Computed values

CrCu5 (P4/mmm), on the lattice of CrNi5 | LDA | N(E) within ~0.2 eV of EF: 0.492 states/eV per atom
Cd3Sb2S4Te2 (R-3m, rhombohedral) | r2SCAN+rVV10 | heat of formation: -0.51 eV atom⁻¹
BaBi2S2O4 (C2) | HISS | calculated VBM–CBM gap: 2.44 eV
SrCaMgTe3 (C2/c) | LDA | calculated VBM–CBM gap: 1.46 eV
Fr2PdH6 (Fm-3m, cubic), under 4 GPa pressure | RS-DDH | calculated Eg (direct): 5.276 eV
CuNCO (Cmcm, orthorhombic) | MACE-MPA-0+D3(BJ) (machine-learned potential) | average volume per atom: 12.3 Å³ per atom
ordered MgSe0.5S0.5 (P-4m2, tetragonal), 2/2 superlattice | r²SCAN | density ρ: 2.726 g/cm³ | average distance from each atom to its closest neighbor: 2.498 Å | length of lattice vector a: 4.104 Å | unit-cell parameter c: 11.55 Å | average distance d_avg from Se to the 4 nearest atoms: 2.556 Å | average distance d_avg from S to the 4 nearest atoms: 2.464 Å
ordered SrS0.75Se0.25 (Pm-3m, cubic) | GGA-PBEsol | lowest zone-center optical phonon frequency (negative if imaginary): 75.62 cm^-1 | average high-frequency dielectric constant: 4.986 | orientationally averaged refractive index in the long-wavelength limit: 2.233 | signed birefringence (nε − nω): 0.000
Mn3Ga (Fm-3m, cubic) | r²SCAN (remark: not the ground state; without LO-TO splitting) | top zone-centre optical mode: 228 cm^-1
Re2FeAl (Pmmm, orthorhombic) | GGA-PBEsol | average volume per atom: 13.3 Å³ per atom
HfPt5Al (P4/mmm) | SevenNet-0 (machine-learned potential) | elastic stiffness constant C44: 57.20 GPa | VRH Poisson's ratio: 0.386 | longitudinal sound speed in the polycrystalline material: 3.950 km/s | shear sound speed (polycrystalline): 1.702 km/s | elastic-constant Debye temperature TD: 223.9 K
InCdAs2 (P2/m, monoclinic) | r2SCAN+SOC | N(E) within ~0.2 eV of EF: 0.389 states/eV per atom | mean Fermi speed: 7.300 10⁵ m/s
ZrCo3B (Pm-3m, cubic) | HSE | lowest zone-center optical phonon frequency (negative if imaginary): 152.5 cm^-1
Ca3SiO5 (P-43m, cubic) | HSE | calculated Eg (direct): 4.926 eV | Voigt–Reuss–Hill shear modulus: 45.31 GPa | isotropic Young's modulus in the Voigt–Reuss–Hill (VRH) scheme: 119.4 GPa | elastic stiffness constant C11: 146.6 GPa | elastic stiffness constant C12: 90.33 GPa | elastic stiffness constant C44: 62.38 GPa [expt.: Ca3SiO5 (phase not stated): Young's modulus 135 GPa]
KSrSCl (R3m, rhombohedral) | HSE (remark: doubtful: it includes the strain energy of another functional's geometry) | heat of formation: -2.08 eV atom⁻¹
VAu (P4/nmm, tetragonal), under 4 GPa pressure | rSCAN | N(E) within ~0.2 eV of EF: 0.577 states/eV per atom | mean Fermi speed: 3.897 10⁵ m/s | spin polarization ratio near the Fermi energy: 25.66 % | largest on-site spin moment: 0.863 μ_B
Mo2CoB2 (Immm, orthorhombic) | r²SCAN | N(E) within ~0.2 eV of EF: 0.520 states/eV per atom
In3Ga2B2Bi7 (R3m) | r²SCAN | average volume per atom: 31.6 Å³ per atom
MgVRu2 (P4/mmm) | optB88-vdW | N(E) within ~0.2 eV of EF: 0.632 states/eV per atom | mean Fermi speed: 3.996 10⁵ m/s
Ti6InGa (P-6m2) | GGA-PBEsol | N(E) within ~0.2 eV of EF: 0.939 states/eV per atom | Voigt–Reuss–Hill shear modulus: 50.79 GPa | isotropic Young's modulus in the Voigt–Reuss–Hill (VRH) scheme: 133.9 GPa | elastic stiffness constant C11: 188.0 GPa | elastic stiffness constant C12: 100.5 GPa | elastic stiffness constant C13: 72.04 GPa
Hf4PtCo (P4/mmm, tetragonal) | LDA | average volume per atom: 17.4 Å³ per atom
TaPd (P4/nmm, tetragonal) | HSE (remark: doubtful: it includes the strain energy of another functional's geometry) | heat of formation: -0.49 eV atom⁻¹
ordered AlP0.8Sb0.2 (I-4, tetragonal) | GGA-PBEsol | elastic stiffness constant C13: 59.75 GPa | elastic stiffness constant C33: 116.7 GPa | elastic stiffness constant C44: 53.95 GPa | VRH Poisson's ratio: 0.275 | empirically estimated Vickers hardness: 6.279 GPa | longitudinal sound speed in the polycrystalline material: 6.818 km/s
K2SrSnTe4 (I-42m), -1.5% uniaxial strain along [100] | GGA-PBEsol | lowest zone-center optical phonon frequency (negative if imaginary): 48.52 cm^-1
Sc2ZrO (Cmmm, orthorhombic) | GGA-PBEsol (remark: without LO-TO splitting) | top zone-centre optical mode: 479 cm^-1
Ag2CuSbS4 (I-42m, tetragonal) | GGA-PBEsol (remark: without LO-TO splitting) | top zone-centre optical mode: 309 cm^-1
ordered BiSbSTe0.5Se1.5 (Cm, monoclinic) | rVV10 | heat of formation: -0.33 eV atom⁻¹
Na2YInO4 (P2/m, monoclinic) | SevenNet-l3i5 (machine-learned potential) (remark: without LO-TO splitting) | top zone-centre optical mode: 494 cm^-1
LuH2Br (R-3m, rhombohedral) | MACE-MPA-0+D3(BJ) (machine-learned potential) (remark: without LO-TO splitting) | top zone-centre optical mode: 1296 cm^-1
VGe2I6 (C2/m, monoclinic) | r2SCAN+rVV10 | directionally averaged hole effective mass (harmonic mean): 1.141 m_e | largest on-site spin moment: 2.783 μ_B
ordered In0.8Al0.2P0.8As0.2 (Imm2, orthorhombic) | HSE | length of lattice vector a: 4.132 Å | b lattice parameter: 4.143 Å | unit-cell parameter c: 29.30 Å | density ρ: 4.536 g/cm³ | average distance from each atom to its closest neighbor: 2.515 Å | smallest first-neighbour distance of aluminum: 2.420 Å
corundum-type Ga2O3, +1.5% [1-100] uniaxial strain | GGA-PBEsol | E_strain: 1.838 meV/atom | uniaxial normal stress (compression negative): 4.006 GPa